Calculated properties

hexafluorobutadiene adsorbed on bare Pd(111), coverage 0.95 per nm², intact by r2SCAN+rVV10 -> shortest bond from adsorbate C to surface Pd 2.00 Å, largest change in C-C bond length on adsorption 0.182 Å, largest change in C-F bond length on adsorption 0.048 Å